A 2D sheet of Ga₆Se₅S was studied in HSE06@PBE (remark: doubtful), where its CBM depth below vacuum equals 3.39 eV.
InGaAs2 (Cm) was studied in DFT-PBEsol, where its volume per atom equals 25.4 Å³ per atom.
Within PET-OMat-S (machine-learned potential), a neutral Ti-on-Sb antisite in half-Heusler TiCoSb (F-43m) (24-atom cell, from the pure elements) is found to have a formation energy of 2.34 eV.
Neutral interstitial fluorine in rutile-type silicon(IV) oxide (24-atom host supercell, Si-rich regime) was studied in DFT-PBEsol, where its formation energy equals 5.33 eV.
cubic mercury(II) telluride (1 1 0) (F4̄3m) (9.2-Å-thick slab) was studied in PW91 (remark: doubtful: it includes the strain energy of another functional's geometry), where its surface energy equals 0.09 J/m^2.
Within PET-OMat-S (machine-learned potential), orthorhombic Rb₄MoSe₂S₂ (Cmm2) is found to have a shear modulus (VRH average) of 6.07 GPa, a Young's modulus (Voigt–Reuss–Hill average) of 15.45 GPa, a max. Γ phonon freq. (computed cell) of 359.2 cm⁻¹, an energy of mixing ΔE_mix (reference states: Rb₄MoS₄ and Rb₄MoSe₄, both in space group P4̄3m) of 0.027 meV atom⁻¹, a Hill-averaged Poisson ratio of 0.273 and a longitudinal wave velocity of the polycrystalline aggregate of 2.411 km/s.
Within r²SCAN+rVV10, the (001) surface of ZrSi2 (Cmcm) (5.5 Å film) is found to have a work function Φ of 4.34 eV. In experiments on ZrSi2 (Cmcm), the work function is 3.95 eV.
rhombohedral SnSi₄C₅ (R3m) was studied in GFN1-xTB (tight binding), where its shear modulus (VRH average) equals 121.9 GPa, its Young's modulus (Voigt–Reuss–Hill average) equals 303.9 GPa, its C11 equals 397.1 GPa and its C12 equals 128.8 GPa.